crystal & space group & method & remark & result \\
\hline
B$_{4}$CrPr & Pbam, orthorhombic & DFT (r2SCAN) & - & elastic constant C$_{11}$ 454 GPa; elastic constant C$_{12}$ 44.3 GPa; elastic constant C$_{13}$ 84.8 GPa; elastic constant C$_{22}$ 450 GPa; elastic constant C$_{23}$ 90.5 GPa; elastic constant C$_{33}$ 349 GPa \\
F$_{12}$K$_{4}$Mg$_{3}$Na & Im$\bar{3}$m, cubic & DFT (r2SCAN) & - & Mg quadrupolar asymmetry parameter η$_{Q}$ 0.00; Mg quadrupolar coupling magnitude 10.2 MHz; highest-frequency Mg NQR line 3.06 MHz \\
Ni$_{6}$Rh$_{2}$V & C2/m, monoclinic & DFT (r2SCAN) & - & Fermi-level DOS projected onto V 3d orbitals (per eV per V atom) 0.88; Fermi-level DOS projected onto Ni 3d orbitals (per eV per Ni atom) 0.85; Fermi-level DOS projected onto Rh 4d orbitals (per eV per Rh atom) 0.72 \\
HHgPSi & P3m1, trigonal & r²SCAN+rVV10 & - & hole effective mass in the ab plane 0.47 m0; m$_{h}$* (∥ c) 1.3 m0 \\
MgSe$_{2}$Zn & Pnma, orthorhombic & r²SCAN+rVV10 & elastically unstable & elastic constant C$_{44}$ 7.3 GPa; elastic constant C$_{55}$ -1.1 GPa; elastic constant C$_{66}$ 13.5 GPa \\
IrNiSn$_{2}$Sr & I$\bar{4}$m2, tetragonal & DFT (r2SCAN) & - & average Bader volume per Sr atom 19.2 Å3; average Bader volume per Ni atom 16.6 Å3; average Bader volume per Ir atom 26.1 Å3; average Bader volume per Sn atom 24.6 Å3 \\
FePdPt$_{2}$ & P4/mmm, tetragonal & DFT (r2SCAN) & - & density of states at the Fermi level 0.65 per eV per atom \\
Ra$_{2}$YbSbO$_{6}$ & Fm$\bar{3}$m & DFT (r2SCAN) & - & antimony 5p occupation number per atom 1.1; occupied Sb 5p band center relative to the valence band maximum -4.31 eV; oxygen 2p occupation number per atom 5.1; occupied O 2p band center relative to the valence band maximum -1.89 eV \\
InPd$_{4}$Y$_{5}$ & P4/mmm, tetragonal & DFT (r2SCAN) & - & electric field gradient V$_{zz}$ at In -9.18 ×10²¹ V/m²; In quadrupolar asymmetry parameter η$_{Q}$ 0.00; In quadrupolar coupling magnitude 171 MHz; highest-frequency In NQR line 28.6 MHz \\
As$_{2}$HfK$_{2}$O$_{8}$ & P$\bar{3}$, trigonal & DFT (r2SCAN) & - & avg. Bader charge (K) 0.89 e; avg. Bader charge (Hf) 2.82 e; avg. Bader charge (As) 2.85 e; avg. Bader charge (O) -1.29 e \\
O$_{6}$PuRa$_{2}$Yb & Fm$\bar{3}$m, cubic & r²SCAN+U & - & plutonium 5f occupation number per atom 4.6; occupied Pu 5f band center relative to the valence band maximum -1.77 eV; oxygen 2p occupation number per atom 4.9; occupied O 2p band center relative to the valence band maximum -2.22 eV \\
Ni$_{3}$P$_{4}$PdY$_{2}$ & P$\bar{4}$m2, tetragonal & DFT (r2SCAN) & - & Fermi-level DOS projected onto Y 4d orbitals (per eV per Y atom) 0.27; Fermi-level DOS projected onto Ni 3d orbitals (per eV per Ni atom) 0.40; Fermi-level DOS projected onto Pd 4d orbitals (per eV per Pd atom) 0.28; Fermi-level DOS projected onto P 3p orbitals (per eV per P atom) 0.23 \\
In$_{2}$Te$_{2}$Y$_{5}$ & Cmce, orthorhombic & r²SCAN+rVV10 & - & μ_In -0.03 μ_B \\
Ca4MgZn5 & P4/mmm & DFT (r2SCAN) & - & computed band gap 0.0 eV \\
TaZn & Cmme & DFT (r2SCAN) & - & CIE 1976 lightness 79; a* (CIELAB colour) 0.00; color parameter b* 6; chroma in the CIE L*a*b* colour space 6 \\
C$_{12}$H$_{12}$Br$_{2}$N$_{2}$Zn & P$\bar{1}$, triclinic & r²SCAN+rVV10 & - & carbon 2p occupation number per atom 2.9; occupied C 2p band center relative to the valence band maximum -4.57 eV; bromine 4p occupation number per atom 5.7; occupied Br 4p band center relative to the valence band maximum -0.51 eV \\